| Formula | System | Functional | Smallest bonded Hf–O distance [Å] | Length of the longest hafnium–oxygen bond [Å] | r(Hf_surf–F_ads) [Å] |
|---|---|---|---|---|---|
| hydroxylated monoclinic HfO2(-111), with 2.3 terminal OH and 2.3 bridging OH per nm² | surface Hf atom (bonded to 6 O, and to F of the adsorbate; 1.8 Å below the adsorbate-free surface's top heavy atom; one of 2 alike) beside intact adsorbed TiF4, coverage 0.76 per nm² | r2SCAN+rVV10 | 2.03 | 2.25 | 2.22 |